Crystal, Symmetry, System, Theory, Remark, Result
wurtzite BP, P63mc, P vacancy, r²SCAN with HSE06 band edges, -, number of unpaired electrons (q = +1) 0.00; number of unpaired electrons (q = -1) 0.00; number of unpaired electrons (q = -2) 1
8H-carborundum, -, "substitutional B impurity at the C site (B_C), 2b site (1/3, 2/3, 0.22)", r²SCAN with HSE06 band edges, -, number of unpaired electrons (q = +1) 0.00; number of unpaired electrons (q = 0) 1; number of unpaired electrons (q = -1) 0.00
AgCuGeHgS4, No. 82, S vacancy (V_S), r²SCAN with HSE06 band edges, further charges may be stable, number of unpaired electrons (q = 0) 0.00; number of unpaired electrons (q = -1) 1
CuNiSbS3, P212121, Ni on Sb's site, r²SCAN with HSE06 band edges, further charges may be stable, number of unpaired electrons (q = 0) 1; number of unpaired electrons (q = -1) 2
scheelite-type KTcO4, I41/a, Sr on K's site, r²SCAN with HSE06 band edges, "further charges may be stable; Its formation energy is below zero at every Fermi level, so either the crystal takes up this defect in bulk, or a competing phase that would limit it isn't listed", number of unpaired electrons (q = +1) 0.00; number of unpaired electrons (q = 0) 1
B5Lu3O12, No. 53, B self-interstitial (B_i), r²SCAN with HSE06 band edges, further charges may be stable, number of unpaired electrons (q = +3) 0.00; number of unpaired electrons (q = +2) 1; number of unpaired electrons (q = +1) 0.00; number of unpaired electrons (q = -1) 0.00; number of unpaired electrons (q = -2) 1; number of unpaired electrons (q = -3) 0.00
Rb2SeI2Cl4, I4/m, S on Cl's site, r²SCAN+rVV10 with HSE06 band edges, -, number of unpaired electrons (q = +1) 0.00; number of unpaired electrons (q = 0) 1; number of unpaired electrons (q = -1) 0.00
Be4SeTe3, No. 115, "Te vacancy (V_Te), Wyckoff position 2f (0.5, 0.5, 0.26)", r²SCAN with HSE06 band edges, further charges may be stable, number of unpaired electrons (q = +2) 0.00; number of unpaired electrons (q = +1) 1; number of unpaired electrons (q = 0) 0.00
CoNbO4, No. 12, Co antisite on the Nb site (Co_Nb), r²SCAN with HSE06 band edges, -, number of unpaired electrons (q = -1) 5; number of unpaired electrons (q = -2) 4
scheelite-type strontium molybdate(VI), -, Mo antisite on the Sr site (Mo_Sr), r²SCAN with HSE06 band edges, -, number of unpaired electrons (q = +4) 0.00; number of unpaired electrons (q = +3) 1; number of unpaired electrons (q = +2) 2; number of unpaired electrons (q = +1) 3; number of unpaired electrons (q = 0) 0.00; number of unpaired electrons (q = -1) 1
CaO2, C2/c, N on O's site, r²SCAN with HSE06 band edges, -, number of unpaired electrons (q = +1) 0.00; number of unpaired electrons (q = 0) 1; number of unpaired electrons (q = -1) 0.00
B6CaHfO18Sr6, No. 148, "substitutional N impurity at the O site (N_O), Wyckoff site 18f, x = 0.04, y = 0.16, z = 0.38", r²SCAN with HSE06 band edges, -, number of unpaired electrons (q = +1) 0.00; number of unpaired electrons (q = 0) 1; number of unpaired electrons (q = -1) 0.00
In2O9Sc4, No. 165, "substitutional Zr impurity at the Sc site (Zr_Sc), 4d site at (1/3, 2/3, 0.02)", r²SCAN with HSE06 band edges, -, number of unpaired electrons (q = +1) 0.00; number of unpaired electrons (q = 0) 1; number of unpaired electrons (q = -1) 0.00
AgAsO5Sn, No. 15, substitutional Si impurity at the As site (Si_As), r²SCAN with HSE06 band edges, further charges may be stable, number of unpaired electrons (q = 0) 1; number of unpaired electrons (q = -1) 0.00
AlGaSe6Zn3, No. 146, substitutional Mg impurity at the Al site (Mg_Al), r²SCAN with HSE06 band edges, further charges may be stable, number of unpaired electrons (q = 0) 1; number of unpaired electrons (q = -1) 0.00
2H-YCuO2, P63/mmc, interstitial O, r²SCAN with HSE06 band edges, further charges may be stable, number of unpaired electrons (q = 0) 2; number of unpaired electrons (q = -1) 1; number of unpaired electrons (q = -2) 0.00